Relaxed structures from a DFT study of the reaction (O)2SiH(NMe2)* + H2O → (O)2SiH(OH)* + HNMe2 (co-reactant's ligand exchange; following O-H* + SiH(NMe2)3 → O-SiH(NMe2)2* + HNMe2 and then O-H* + O-SiH(NMe2)2* → (O)2SiH(NMe2)* + HNMe2; the grafted Si is bonded to two O of the surface) on amorphous SiO2 with 4.1 OH per nm²

They can include metastable forms, forms that only their symmetry keeps from distorting, and reference structures, such as a clean host or a free molecule. Many lattices were held, and may come from another functional. Learned potentials proposed many of the starting structures, and made any amorphous part.

A slab (4 C, 24 H, 2 N, 60 O and 30 Si atoms), relaxed in r2SCAN+rVV10 with the first 34 atoms held:
120
Lattice="12.0481 0 0 -0.1842 12.0409 0 0 0 25" pbc="T T F"
H 6.495 8.504 6
H 1.397 2.37 6.221
H 5.891 4.253 6.189
H 11.44 11.547 6.236
O 0.269 11.591 6.618
O 0.771 2.226 6.933
O 8.161 3.645 7.092
H 10.633 4.226 7.212
Si 6.606 3.958 7.436
Si 6.571 8.685 7.449
Si 0.771 0.764 7.654
O 7.192 10.182 7.744
H 2.94 4.14 7.884
Si 9.444 3.98 8.027
O 5.941 2.668 8.148
O 7.549 7.546 8.092
O 5.076 8.57 8.086
O 2.237 0.405 8.21
O 6.488 5.182 8.481
O 9.145 0.083 8.704
O 11.695 0.874 8.784
O 9.067 5.368 8.81
O 3.884 10.753 8.875
O 9.703 2.679 8.951
Si 7.654 6.183 8.968
Si 7.948 10.878 9.001
Si 3.326 0.06 9.347
Si 10.2 1.178 9.301
Si 4.285 9.267 9.312
O 8.806 9.659 9.647
O 2.968 8.441 9.835
O 6.863 11.426 10.101
O 5.329 9.28 10.562
O 2.308 11.819 10.685
Si 3.015 4.296 9.325
O 3.015 5.892 9.453
O 4.471 1.165 9.66
Si 5.363 2.517 9.668
O 4.383 3.75 9.99
O 1.805 3.586 10.139
O 7.336 6.409 10.546
Si 2.847 7.018 10.567
O 6.525 2.632 10.808
O 10.35 1.093 10.902
Si 9.19 9.481 11.221
O 1.399 6.783 11.261
O 11.73 3.278 11.535
O 10.675 10.002 11.51
O 4.126 7.027 11.58
O 9.046 3.195 11.738
Si 1.297 3.307 11.654
O 9.001 7.967 11.729
Si 7.103 11.499 11.705
Si 10.45 2.37 11.904
Si 4.954 8.401 11.908
O 7.963 0.872 12.033
Si 7.62 2.447 11.993
Si 7.657 7.087 11.975
Si 2.004 0.278 12.14
O 8.164 10.364 12.104
O 1.95 1.913 12.207
O 0.327 11.787 12.367
O 6.399 7.996 12.483
O 1.702 4.569 12.626
Si 1.166 6.113 12.726
O 5.846 11.355 12.718
Si 11.422 10.578 12.823
O 3.968 9.26 12.851
O 7.934 6.086 13.216
O 11.696 6.134 13.31
O 2.75 11.619 13.276
O 10.698 1.854 13.402
O 0.223 9.317 13.374
O 7.174 2.793 13.512
O 1.954 7.161 13.702
O 10.374 11.233 13.891
Si 3.359 10.27 13.961
Si 1.155 8.434 14.37
Si 5.926 11.345 14.369
Si 10.336 0.71 14.49
H 2.759 2.964 14.491
H 8.045 10.742 14.711
O 8.753 0.912 14.801
Si 8.168 6.564 14.765
O 6.204 0.803 14.929
Si 7.422 1.868 14.853
Si 11.271 6.461 14.869
O 9.738 6.913 14.914
O 2.283 9.472 14.885
O 7.157 10.399 14.873
O 4.568 10.701 14.932
H 7.235 8.689 15.037
H 3.522 5.2 15.235
O 7.229 7.746 15.29
H 1.45 2.155 15.368
O 0.143 7.713 15.417
C 2.344 2.771 15.486
O 11.277 0.839 15.776
O 11.504 5.147 15.762
O 7.773 5.341 15.788
H 3.09 2.191 16.049
H 7.592 3.738 15.994
H 11.451 1.724 16.209
O 7.42 2.786 16.158
N 2.035 4.018 16.166
C 3.177 4.915 16.238
H 7.199 5.675 16.486
Si 0.527 4.449 16.801
H 4.016 4.434 16.761
H 2.917 5.83 16.777
H 9.817 3.82 17.011
N 11.741 3.022 17.346
C 10.338 3.206 17.745
H 9.834 2.235 17.793
H 0.77 5.443 17.872
H 1.452 2.074 18.029
C 0.413 2.208 18.335
H 11.994 1.221 18.404
H 10.254 3.684 18.731
H 0.396 2.668 19.332

A slab (4 C, 24 H, 2 N, 60 O and 30 Si atoms), relaxed in r2SCAN+rVV10 with the first 34 atoms held:
120
Lattice="12.0481 0 0 -0.1842 12.0409 0 0 0 25" pbc="T T F"
H 6.495 8.504 6
H 1.397 2.37 6.221
H 5.891 4.253 6.189
H 11.44 11.547 6.236
O 0.269 11.591 6.618
O 0.771 2.226 6.933
O 8.161 3.645 7.092
H 10.633 4.226 7.212
Si 6.606 3.958 7.436
Si 6.571 8.685 7.449
Si 0.771 0.764 7.654
O 7.192 10.182 7.744
H 2.94 4.14 7.884
Si 9.444 3.98 8.027
O 5.941 2.668 8.148
O 7.549 7.546 8.092
O 5.076 8.57 8.086
O 2.237 0.405 8.21
O 6.488 5.182 8.481
O 9.145 0.083 8.704
O 11.695 0.874 8.784
O 9.067 5.368 8.81
O 3.884 10.753 8.875
O 9.703 2.679 8.951
Si 7.654 6.183 8.968
Si 7.948 10.878 9.001
Si 3.326 0.06 9.347
Si 10.2 1.178 9.301
Si 4.285 9.267 9.312
O 8.806 9.659 9.647
O 2.968 8.441 9.835
O 6.863 11.426 10.101
O 5.329 9.28 10.562
O 2.308 11.819 10.685
Si 3.005 4.288 9.328
O 2.992 5.885 9.452
O 4.475 1.164 9.663
Si 5.365 2.519 9.679
O 4.379 3.751 9.989
O 1.797 3.568 10.141
O 7.311 6.449 10.523
Si 2.851 7.015 10.567
O 10.311 1.075 10.905
O 6.498 2.633 10.866
Si 9.223 9.49 11.208
O 1.409 6.787 11.275
O 11.716 3.237 11.545
O 10.71 10.004 11.484
O 4.149 7.009 11.556
Si 1.286 3.286 11.657
O 9.018 7.979 11.707
Si 7.095 11.462 11.707
O 9.02 3.162 11.786
Si 10.431 2.338 11.924
Si 7.662 7.12 11.941
Si 4.955 8.393 11.904
O 7.887 0.848 12.108
Si 7.591 2.427 12.057
O 8.213 10.381 12.099
Si 2.017 0.264 12.15
O 1.954 1.9 12.214
O 0.342 11.772 12.393
O 6.408 8.012 12.49
O 1.683 4.553 12.62
Si 1.158 6.1 12.729
O 5.849 11.204 12.705
O 3.921 9.217 12.829
Si 11.438 10.554 12.821
O 7.973 6.059 13.1
O 11.683 6.129 13.3
O 2.772 11.6 13.279
O 10.679 1.806 13.414
O 0.222 9.277 13.356
O 7.207 2.761 13.624
O 1.947 7.127 13.726
O 10.376 11.188 13.89
Si 3.345 10.228 13.957
Si 1.14 8.405 14.375
Si 5.952 11.174 14.355
Si 10.358 0.659 14.514
H 2.816 3.008 14.459
H 7.701 4.267 14.595
H 8.05 10.431 14.58
Si 8.205 6.334 14.699
O 6.232 0.644 14.877
O 8.791 0.878 14.887
Si 7.409 1.735 14.933
Si 11.261 6.434 14.866
O 9.718 6.864 14.93
O 2.257 9.455 14.885
O 7.155 10.199 14.86
O 4.574 10.587 14.93
H 7.166 8.301 15.202
H 1.484 2.176 15.279
O 8.004 4.846 15.321
H 3.583 5.213 15.309
C 2.38 2.781 15.438
O 7.157 7.344 15.367
O 0.115 7.697 15.417
O 11.529 5.114 15.739
O 11.347 0.784 15.76
H 3.11 2.175 15.995
H 11.525 1.671 16.198
N 2.067 4.005 16.158
O 7.229 2.542 16.304
H 7.501 3.473 16.338
C 3.217 4.886 16.292
Si 0.55 4.415 16.78
H 4.042 4.376 16.807
H 9.838 3.712 16.888
H 2.955 5.778 16.867
N 11.768 2.974 17.302
H 9.873 2.158 17.74
C 10.352 3.14 17.661
H 0.771 5.392 17.871
H 1.479 2.076 18.049
C 0.431 2.197 18.328
H -0.019 1.202 18.41
H 10.229 3.657 18.624
H 0.383 2.679 19.313

A slab (4 C, 24 H, 2 N, 60 O and 30 Si atoms), relaxed in r2SCAN+rVV10 with the first 34 atoms held:
120
Lattice="12.0481 0 0 -0.1842 12.0409 0 0 0 25" pbc="T T F"
H 6.495 8.504 6
H 1.397 2.37 6.221
H 5.891 4.253 6.189
H 11.44 11.547 6.236
O 0.269 11.591 6.618
O 0.771 2.226 6.933
O 8.161 3.645 7.092
H 10.633 4.226 7.212
Si 6.606 3.958 7.436
Si 6.571 8.685 7.449
Si 0.771 0.764 7.654
O 7.192 10.182 7.744
H 2.94 4.14 7.884
Si 9.444 3.98 8.027
O 5.941 2.668 8.148
O 7.549 7.546 8.092
O 5.076 8.57 8.086
O 2.237 0.405 8.21
O 6.488 5.182 8.481
O 9.145 0.083 8.704
O 11.695 0.874 8.784
O 9.067 5.368 8.81
O 3.884 10.753 8.875
O 9.703 2.679 8.951
Si 7.654 6.183 8.968
Si 7.948 10.878 9.001
Si 3.326 0.06 9.347
Si 10.2 1.178 9.301
Si 4.285 9.267 9.312
O 8.806 9.659 9.647
O 2.968 8.441 9.835
O 6.863 11.426 10.101
O 5.329 9.28 10.562
O 2.308 11.819 10.685
Si 3.016 4.291 9.326
O 3.005 5.887 9.459
O 4.471 1.164 9.66
Si 5.365 2.515 9.669
O 4.386 3.75 9.991
O 1.807 3.571 10.133
O 7.319 6.416 10.537
Si 2.845 7.019 10.569
O 6.527 2.617 10.809
O 10.347 1.093 10.903
Si 9.195 9.475 11.218
O 1.394 6.791 11.264
O 11.725 3.283 11.529
O 10.678 9.998 11.523
Si 1.293 3.304 11.648
O 4.127 7.026 11.578
O 9.001 7.959 11.711
Si 7.105 11.491 11.705
O 9.037 3.186 11.758
Si 10.448 2.37 11.907
Si 4.956 8.399 11.909
Si 7.609 2.436 12.008
Si 7.654 7.085 11.963
Si 2.006 0.274 12.144
O 7.961 0.861 12.054
O 8.17 10.357 12.104
O 1.939 1.91 12.212
O 0.334 11.771 12.391
O 6.402 7.993 12.49
O 1.704 4.573 12.609
Si 1.175 6.116 12.73
O 5.855 11.321 12.719
O 3.965 9.256 12.848
Si 11.406 10.582 12.845
O 7.946 6.058 13.173
O 11.714 6.117 13.34
O 2.767 11.624 13.274
O 10.719 1.856 13.401
O 0.187 9.314 13.419
O 7.134 2.78 13.517
O 1.962 7.179 13.691
O 10.339 11.251 13.89
Si 3.371 10.273 13.959
Si 1.167 8.443 14.378
Si 5.957 11.282 14.371
Si 10.334 0.731 14.503
H 2.781 3.303 14.495
H 8.042 10.467 14.533
Si 8.251 6.482 14.724
Si 11.226 6.548 14.847
O 9.74 7.149 14.767
O 6.244 0.735 14.936
O 8.78 1.024 14.867
Si 7.383 1.879 14.875
O 2.287 9.486 14.884
O 7.149 10.279 14.852
O 4.58 10.676 14.937
H 1.35 2.485 15.138
H 7.07 8.388 15.113
C 2.227 3.077 15.41
H 3.429 5.514 15.385
O 7.144 7.449 15.355
O 0.185 7.697 15.444
O 8.325 5.133 15.641
O 11.319 0.83 15.762
O 11.215 5.241 15.818
H 9.23 4.958 15.946
H 2.876 2.459 16.048
H 7.459 3.743 16.047
N 1.841 4.309 16.086
H 11.493 1.711 16.193
O 7.223 2.801 16.172
C 2.975 5.194 16.33
Si 0.332 4.573 16.805
H 9.637 3.32 16.942
H 3.748 4.689 16.925
H 2.655 6.089 16.871
N 11.703 3.058 17.328
C 10.298 3.033 17.759
H 0.515 5.538 17.912
H 10.022 2.011 18.033
H 1.553 2.421 18.011
C 0.505 2.36 18.307
H 0.221 1.304 18.351
H 10.106 3.683 18.624
H 0.402 2.787 19.314

A slab (4 C, 24 H, 2 N, 60 O and 30 Si atoms), relaxed in r2SCAN+rVV10 with the first 34 atoms held:
120
Lattice="12.0481 0 0 -0.1842 12.0409 0 0 0 25" pbc="T T F"
H 6.495 8.504 6
H 1.397 2.37 6.221
H 5.891 4.253 6.189
H 11.44 11.547 6.236
O 0.269 11.59 6.618
O 0.771 2.226 6.933
O 8.161 3.645 7.092
H 10.634 4.226 7.212
Si 6.606 3.958 7.436
Si 6.571 8.685 7.449
Si 0.771 0.764 7.654
O 7.192 10.182 7.744
H 2.94 4.14 7.884
Si 9.444 3.98 8.027
O 5.941 2.668 8.148
O 7.549 7.546 8.092
O 5.076 8.57 8.086
O 2.237 0.405 8.21
O 6.488 5.182 8.481
O 9.145 0.083 8.704
O 11.695 0.874 8.784
O 9.067 5.368 8.81
O 3.884 10.753 8.875
O 9.703 2.679 8.951
Si 7.654 6.183 8.968
Si 7.948 10.878 9
Si 3.326 0.06 9.346
Si 10.2 1.178 9.301
Si 4.285 9.267 9.312
O 8.806 9.659 9.647
O 2.968 8.441 9.835
O 6.863 11.426 10.101
O 5.329 9.28 10.562
O 2.308 11.819 10.685
Si 3.007 4.286 9.327
O 3.002 5.882 9.457
O 4.473 1.162 9.66
Si 5.364 2.516 9.67
O 4.377 3.745 9.992
O 1.796 3.567 10.137
O 7.321 6.419 10.537
Si 2.851 7.017 10.563
O 6.526 2.629 10.81
O 10.348 1.092 10.903
Si 9.197 9.476 11.216
O 1.402 6.801 11.26
O 10.683 9.997 11.503
O 11.728 3.267 11.571
O 4.135 7.021 11.571
Si 1.298 3.302 11.66
O 9.002 7.961 11.716
Si 7.104 11.488 11.706
O 9.039 3.181 11.774
Si 10.444 2.353 11.925
Si 4.958 8.397 11.908
O 7.956 0.862 12.037
Si 7.605 2.436 12.01
Si 7.656 7.084 11.964
Si 2.009 0.276 12.144
O 8.176 10.36 12.104
O 1.956 1.914 12.225
O 0.332 11.783 12.379
O 6.403 7.99 12.495
O 1.719 4.581 12.602
Si 1.19 6.124 12.723
O 5.859 11.316 12.726
O 3.961 9.249 12.846
Si 11.422 10.573 12.821
O 7.95 6.048 13.166
O 11.721 6.137 13.313
O 2.764 11.617 13.273
O 10.69 1.815 13.416
O 0.226 9.31 13.368
O 7.122 2.764 13.522
O 1.974 7.177 13.695
O 10.36 11.209 13.888
Si 3.367 10.267 13.958
Si 1.173 8.445 14.363
Si 5.947 11.274 14.38
Si 10.295 0.677 14.501
H 8.026 10.455 14.568
Si 8.26 6.442 14.724
O 8.725 0.926 14.805
H 0.55 3.245 14.762
H 2.927 3.621 14.797
Si 11.232 6.561 14.823
O 9.736 7.136 14.77
O 6.203 0.731 14.945
Si 7.372 1.844 14.869
O 2.284 9.485 14.889
O 7.128 10.263 14.869
O 4.571 10.663 14.94
H 3.671 5.209 15.048
H 7.045 8.313 15.14
O 7.141 7.378 15.384
O 0.162 7.728 15.419
C 3.141 4.387 15.545
O 8.372 5.08 15.618
O 11.204 0.783 15.816
H 9.293 4.87 15.845
O 11.25 5.227 15.764
Si 0.41 4.096 15.955
H 7.539 3.693 16.058
N 1.906 4.869 16.149
O 7.298 2.752 16.182
H 11.302 1.655 16.276
H 3.813 3.956 16.3
H 2.65 6.734 16.791
H 1.614 1.956 17.109
N 11.887 3.094 17.25
C 2.129 5.856 17.193
H 1.18 6.199 17.613
H 10.108 4.117 17.75
C 0.893 2.279 17.865
H 2.744 5.446 18.006
C 10.87 3.494 18.219
H 0.458 1.378 18.31
H 10.375 2.605 18.625
H 1.433 2.832 18.646
H 11.302 4.057 19.058

A slab (4 C, 24 H, 2 N, 60 O and 30 Si atoms), relaxed in r2SCAN+rVV10 with the first 34 atoms held:
120
Lattice="12.0481 0 0 -0.1842 12.0409 0 0 0 27.5" pbc="T T F"
H 6.495 8.504 6
H 1.397 2.37 6.221
H 5.891 4.253 6.189
H 11.44 11.547 6.235
O 0.269 11.591 6.618
O 0.771 2.226 6.933
O 8.161 3.645 7.092
H 10.633 4.226 7.212
Si 6.606 3.958 7.436
Si 6.571 8.685 7.449
Si 0.771 0.764 7.654
O 7.192 10.182 7.743
H 2.94 4.14 7.884
Si 9.444 3.98 8.027
O 5.941 2.668 8.148
O 7.549 7.546 8.092
O 5.076 8.57 8.086
O 2.237 0.405 8.21
O 6.488 5.182 8.481
O 9.145 0.083 8.704
O 11.695 0.874 8.784
O 9.067 5.368 8.81
O 3.884 10.753 8.875
O 9.703 2.679 8.951
Si 7.654 6.183 8.968
Si 7.948 10.878 9
Si 3.326 0.06 9.347
Si 10.2 1.178 9.301
Si 4.285 9.267 9.312
O 8.806 9.659 9.647
O 2.968 8.441 9.835
O 6.863 11.426 10.101
O 5.329 9.28 10.562
O 2.308 11.819 10.685
Si 3.018 4.292 9.326
O 3.008 5.888 9.459
O 4.471 1.164 9.66
Si 5.366 2.515 9.669
O 4.387 3.749 9.991
O 1.808 3.573 10.134
O 7.319 6.416 10.537
Si 2.847 7.019 10.569
O 6.528 2.617 10.81
O 10.348 1.094 10.903
Si 9.197 9.476 11.218
O 1.397 6.791 11.265
O 11.726 3.283 11.53
O 10.679 9.999 11.52
Si 1.294 3.305 11.649
O 4.129 7.026 11.578
O 9.002 7.96 11.712
Si 7.106 11.492 11.705
O 9.038 3.187 11.756
Si 10.448 2.371 11.906
Si 4.958 8.4 11.909
Si 7.611 2.437 12.008
Si 7.655 7.086 11.963
Si 2.006 0.275 12.143
O 7.962 0.862 12.054
O 8.172 10.358 12.104
O 1.941 1.911 12.211
O 0.335 11.773 12.391
O 6.403 7.995 12.49
O 1.705 4.573 12.611
Si 1.177 6.117 12.731
O 5.856 11.321 12.719
O 3.965 9.256 12.848
Si 11.407 10.582 12.842
O 7.945 6.058 13.172
O 11.715 6.121 13.337
O 2.769 11.625 13.272
O 10.718 1.856 13.401
O 0.188 9.314 13.416
O 7.138 2.782 13.517
O 1.963 7.18 13.693
O 10.34 11.251 13.888
Si 3.372 10.275 13.958
Si 1.168 8.445 14.376
Si 5.958 11.284 14.37
Si 10.334 0.73 14.502
H 2.779 3.3 14.49
H 8.042 10.468 14.537
Si 8.25 6.481 14.724
Si 11.225 6.553 14.844
O 9.738 7.151 14.762
O 6.244 0.738 14.932
O 8.781 1.021 14.867
Si 7.386 1.879 14.874
O 2.287 9.489 14.883
O 7.149 10.282 14.856
O 4.58 10.679 14.936
H 1.346 2.487 15.135
H 7.067 8.385 15.116
C 2.224 3.078 15.406
H 3.433 5.508 15.371
O 7.143 7.447 15.359
O 0.183 7.702 15.442
O 8.328 5.134 15.642
O 11.321 0.831 15.761
O 11.212 5.247 15.816
H 9.235 4.96 15.942
H 2.872 2.461 16.046
H 7.463 3.743 16.047
N 1.839 4.313 16.076
H 11.493 1.711 16.191
O 7.227 2.801 16.172
C 2.975 5.196 16.317
Si 0.333 4.58 16.8
H 9.638 3.328 16.94
H 3.746 4.693 16.917
H 2.658 6.096 16.85
N 11.704 3.065 17.324
C 10.299 3.04 17.755
H 0.52 5.545 17.906
H 10.023 2.016 18.026
H 1.555 2.429 18.004
C 0.507 2.372 18.306
H 0.222 1.317 18.355
H 10.107 3.687 18.623
H 0.409 2.804 19.311

A slab (2 C, 17 H, 1 N, 60 O and 30 Si atoms), relaxed in r2SCAN+rVV10 with the first 34 atoms held:
110
Lattice="12.0481 0 0 -0.1842 12.0409 0 0 0 27.5" pbc="T T F"
H 6.495 8.504 6
H 1.397 2.37 6.221
H 5.891 4.253 6.189
H 11.44 11.547 6.235
O 0.269 11.591 6.618
O 0.771 2.226 6.933
O 8.161 3.645 7.092
H 10.633 4.226 7.212
Si 6.606 3.958 7.436
Si 6.571 8.685 7.449
Si 0.771 0.764 7.654
O 7.192 10.182 7.743
H 2.94 4.14 7.884
Si 9.444 3.98 8.027
O 5.941 2.668 8.148
O 7.549 7.546 8.092
O 5.076 8.57 8.086
O 2.237 0.405 8.21
O 6.488 5.182 8.481
O 9.145 0.083 8.704
O 11.695 0.874 8.784
O 9.067 5.368 8.81
O 3.884 10.753 8.875
O 9.703 2.679 8.951
Si 7.654 6.183 8.968
Si 7.948 10.878 9
Si 3.326 0.06 9.347
Si 10.2 1.178 9.301
Si 4.285 9.267 9.312
O 8.806 9.659 9.647
O 2.968 8.441 9.835
O 6.863 11.426 10.101
O 5.329 9.28 10.562
O 2.308 11.819 10.685
Si 3.011 4.297 9.334
O 3.001 5.893 9.47
O 4.473 1.164 9.663
Si 5.366 2.517 9.671
O 4.383 3.749 9.99
O 1.803 3.599 10.166
O 7.313 6.421 10.533
Si 2.849 7.023 10.583
O 6.535 2.626 10.81
O 10.348 1.082 10.901
Si 9.206 9.471 11.209
O 1.414 6.798 11.308
O 10.698 9.993 11.47
O 11.731 3.26 11.572
O 4.14 7.03 11.581
Si 1.299 3.318 11.684
O 9.006 7.957 11.7
Si 7.114 11.484 11.704
O 9.055 3.168 11.79
Si 10.459 2.337 11.93
Si 4.965 8.404 11.913
O 7.962 0.857 12.044
Si 7.615 2.432 12.01
Si 7.658 7.086 11.958
Si 2.021 0.294 12.14
O 8.196 10.363 12.105
O 1.967 1.926 12.225
O 0.341 11.802 12.372
O 6.414 8.004 12.494
O 1.681 4.579 12.663
O 5.875 11.302 12.728
Si 1.178 6.131 12.777
O 3.966 9.261 12.848
Si 11.452 10.565 12.777
O 7.945 6.043 13.152
O 0.293 9.318 13.29
O 2.78 11.641 13.268
O 10.732 1.773 13.41
O 11.714 6.182 13.376
O 7.139 2.76 13.524
O 1.98 7.174 13.751
O 10.39 11.174 13.869
Si 3.383 10.291 13.953
Si 1.192 8.478 14.355
H 8.011 10.328 14.448
Si 5.973 11.258 14.38
Si 10.312 0.641 14.483
Si 8.288 6.465 14.697
O 9.685 7.319 14.655
O 8.766 0.939 14.831
Si 11.17 6.708 14.841
O 6.251 0.712 14.947
Si 7.399 1.841 14.865
O 2.286 9.534 14.886
O 7.143 10.232 14.861
O 4.585 10.676 14.942
H 7.015 8.254 15.21
O 7.124 7.31 15.408
O 0.129 7.861 15.412
O 8.554 5.113 15.552
H 10.173 3.147 15.669
O 11.174 0.784 15.846
O 11.108 5.492 15.894
H 11.877 0.154 16.015
H 7.394 3.722 16.024
O 7.298 2.768 16.169
Si 9.9 4.445 16.275
H 9.856 2.176 17.883
N 9.693 4.268 17.928
H 9.451 6.337 18.218
C 9.607 2.975 18.584
C 9.375 5.4 18.778
H 8.595 2.79 18.966
H 8.353 5.328 19.176
H 10.31 2.926 19.426
H 10.068 5.462 19.626

A slab (2 C, 17 H, 1 N, 60 O and 30 Si atoms), relaxed in r2SCAN+rVV10 with the first 34 atoms held:
110
Lattice="12.0481 0 0 -0.1842 12.0409 0 0 0 27.5" pbc="T T F"
H 6.495 8.504 6
H 1.397 2.37 6.221
H 5.891 4.253 6.189
H 11.44 11.547 6.235
O 0.269 11.591 6.618
O 0.771 2.226 6.933
O 8.161 3.645 7.092
H 10.633 4.226 7.212
Si 6.606 3.958 7.436
Si 6.571 8.685 7.449
Si 0.771 0.764 7.654
O 7.192 10.182 7.743
H 2.94 4.14 7.884
Si 9.444 3.98 8.027
O 5.941 2.668 8.148
O 7.549 7.546 8.092
O 5.076 8.57 8.086
O 2.237 0.405 8.21
O 6.488 5.182 8.481
O 9.145 0.083 8.704
O 11.695 0.874 8.784
O 9.067 5.368 8.81
O 3.884 10.753 8.875
O 9.703 2.679 8.951
Si 7.654 6.183 8.968
Si 7.948 10.878 9
Si 3.326 0.06 9.347
Si 10.2 1.178 9.301
Si 4.285 9.267 9.312
O 8.806 9.659 9.647
O 2.968 8.441 9.835
O 6.863 11.426 10.101
O 5.329 9.28 10.562
O 2.308 11.819 10.685
Si 3.01 4.302 9.328
O 3.019 5.899 9.451
O 4.47 1.163 9.659
Si 5.356 2.518 9.659
O 4.375 3.747 9.989
O 1.796 3.619 10.158
O 7.333 6.413 10.543
Si 2.855 7.021 10.571
O 6.538 2.632 10.769
O 10.348 1.101 10.903
Si 9.192 9.483 11.222
O 1.41 6.79 11.275
O 10.664 10.038 11.519
O 11.728 3.287 11.552
O 4.137 7.027 11.579
Si 1.296 3.33 11.675
O 9.003 7.966 11.726
Si 7.103 11.497 11.704
O 9.038 3.196 11.754
Si 10.446 2.375 11.91
Si 4.967 8.398 11.913
O 7.956 0.874 12.025
Si 7.605 2.447 11.971
Si 7.668 7.072 11.975
Si 2.015 0.303 12.138
O 8.166 10.362 12.111
O 1.967 1.938 12.21
O 0.33 11.831 12.375
O 6.409 7.972 12.506
O 1.684 4.59 12.657
O 5.86 11.325 12.722
Si 1.181 6.142 12.751
O 3.975 9.262 12.846
Si 11.419 10.627 12.823
O 7.969 6.021 13.175
O 11.713 6.184 13.348
O 0.244 9.364 13.337
O 2.779 11.642 13.257
O 10.694 1.853 13.405
O 7.07 2.799 13.456
O 1.963 7.209 13.711
Si 3.382 10.296 13.946
O 10.377 11.272 13.914
Si 1.181 8.506 14.349
Si 5.951 11.287 14.376
Si 10.253 0.742 14.496
H 8.013 10.409 14.495
Si 8.315 6.394 14.726
O 9.704 7.253 14.714
O 8.678 1.015 14.768
Si 7.303 1.893 14.806
Si 11.214 6.687 14.826
O 6.17 0.755 14.917
O 2.292 9.535 14.878
O 7.135 10.289 14.877
O 4.58 10.675 14.94
H 6.99 8.137 15.249
O 0.148 7.846 15.411
O 7.145 7.206 15.467
O 8.637 5.038 15.612
O 11.07 0.942 15.867
H 7.458 3.759 15.937
O 11.215 5.442 15.862
O 7.14 2.852 16.082
H 10.796 1.779 16.306
Si 9.906 4.923 16.686
H 0.35 3.601 17.017
N 10.304 3.351 17.28
C 11.694 3.307 17.794
H 9.586 5.834 17.805
H 8.355 2.881 17.976
H 11.923 2.281 18.097
C 9.392 2.793 18.296
H 9.61 1.728 18.426
H 11.833 3.955 18.671
H 9.52 3.29 19.267

A slab (2 C, 17 H, 1 N, 60 O and 30 Si atoms), relaxed in r2SCAN+rVV10 with the first 34 atoms held:
110
Lattice="12.0481 0 0 -0.1842 12.0409 0 0 0 27.5" pbc="T T F"
H 6.495 8.504 6
H 1.397 2.37 6.221
H 5.891 4.253 6.189
H 11.44 11.547 6.235
O 0.269 11.591 6.618
O 0.771 2.226 6.933
O 8.161 3.645 7.092
H 10.633 4.226 7.212
Si 6.606 3.958 7.436
Si 6.571 8.685 7.449
Si 0.771 0.764 7.654
O 7.192 10.182 7.743
H 2.94 4.14 7.884
Si 9.444 3.98 8.027
O 5.941 2.668 8.148
O 7.549 7.546 8.092
O 5.076 8.57 8.086
O 2.237 0.405 8.21
O 6.488 5.182 8.481
O 9.145 0.083 8.704
O 11.695 0.874 8.784
O 9.067 5.368 8.81
O 3.884 10.753 8.875
O 9.703 2.679 8.951
Si 7.654 6.183 8.968
Si 7.948 10.878 9
Si 3.326 0.06 9.347
Si 10.2 1.178 9.301
Si 4.285 9.267 9.312
O 8.806 9.659 9.647
O 2.968 8.441 9.835
O 6.863 11.426 10.101
O 5.329 9.28 10.562
O 2.308 11.819 10.685
Si 2.998 4.306 9.336
O 3.005 5.901 9.477
O 4.473 1.162 9.658
Si 5.356 2.519 9.663
O 4.365 3.742 9.989
O 1.779 3.643 10.18
O 7.327 6.448 10.526
Si 2.853 7.031 10.59
O 6.527 2.636 10.79
O 10.334 1.077 10.897
Si 9.193 9.485 11.217
O 1.416 6.829 11.314
O 10.675 10.036 11.456
O 11.716 3.256 11.592
O 4.138 7.037 11.595
Si 1.281 3.344 11.697
O 9.017 7.973 11.748
Si 7.096 11.501 11.705
O 9.044 3.178 11.75
Si 10.435 2.332 11.924
Si 4.989 8.398 11.925
Si 7.604 2.452 11.989
Si 7.696 7.054 11.969
Si 2.012 0.323 12.13
O 7.943 0.875 12.051
O 8.161 10.36 12.106
O 1.986 1.961 12.218
O 0.308 11.89 12.338
O 6.42 7.917 12.532
O 1.621 4.62 12.684
Si 11.437 10.64 12.748
O 5.848 11.33 12.713
Si 1.139 6.181 12.779
O 4.011 9.262 12.878
O 8.047 5.885 13.032
O 0.353 9.419 13.196
O 2.764 11.647 13.244
O 11.657 6.286 13.344
O 10.661 1.755 13.396
O 7.115 2.835 13.485
O 1.911 7.214 13.79
O 10.35 11.19 13.841
Si 3.395 10.322 13.949
Si 1.163 8.581 14.32
H 7.94 10.288 14.327
Si 5.957 11.334 14.372
Si 10.242 0.634 14.49
Si 8.631 5.719 14.534
H 11.885 3.383 14.744
O 8.704 1.016 14.835
Si 7.349 1.921 14.839
O 9.502 4.368 14.828
O 9.611 6.995 14.827
O 6.178 0.812 14.889
Si 11.218 6.776 14.867
O 2.298 9.564 14.88
O 7.155 10.379 14.878
O 4.574 10.744 14.944
O 0.003 8.08 15.342
H 6.653 6.234 15.483
Si 10.939 4.091 15.603
O 7.393 5.63 15.593
O 11.131 0.707 15.825
O 11.552 5.583 15.905
H 7.146 3.825 15.984
O 7.224 2.868 16.129
H 10.908 1.495 16.377
H 0.824 2.76 16.954
N 10.803 3.204 17.064
H 8.814 3.681 17.561
C 0.067 2.999 17.705
C 9.773 3.533 18.052
H 0.389 3.889 18.261
H 0.006 2.155 18.399
H 10.039 4.431 18.626
H 9.661 2.699 18.753
